First-principles data

formula; space group; case; theory; remark; result
zircon-type scandium orthoarsenate; I4₁/amd; -; DFT-r2SCAN; -; "shear modulus G 77 GPa; Young's modulus 199 GPa"
D03 TaW₃; -; (211) surface plane; r2SCAN+rVV10; -; surface energy σ 4.05 J/m²
Be2AlCN; P63cm; -; DFT-r2SCAN; -; V/N 8.2 Å^3/atom
lithium titanium tantalum nitride LiTiTa₃N₅; C2; -; DFT-r2SCAN; -; V/N 10.0 Å^3/atom
cobalt aluminum silicide Co₂AlSi₃; Pn3̄m; (111) surface plane, non-spin-polarized; DFT-r2SCAN; -; surface energy σ 1.68 J/m²
magnesium tin selenide MgSn₂Se₅; P2/c; -; r2SCAN+rVV10; -; V/N 25.5 Å^3/atom
Lu₃O₃(OH)Se; R3̄m; -; optB86b-vdW; -; "density 8.88 g/cm³; signed distance to the hull of all other phases (positive above) 27 meV atom⁻¹"
KNiMnSbO₆; P6₃22; -; r2SCAN+U; -; formation energy from the elements -1.75 eV per atom
Ag₂CuSbS₄; I4̄2m; -; DFT-r2SCAN; -; "shear modulus G 18 GPa; Young's modulus 48 GPa"
BeGa₂SiN₄; I4̄; (103) surface plane; DFT-PBEsol; may be polar; surface energy σ 2.81 J/m²
lanthanum tantalum sulfide La₃TaS₇; P6₃; Ca_La; the study of a defect (r2SCAN, along one configuration coordinate); -; "room-temperature spectral width of the acceptor emission 0.37 eV; Huang-Rhys factor of the defect 19.1"
gadolinium chromate(V) zircon; -; -; DFT-HSE06; -; calculated Eg (direct) 1.82 eV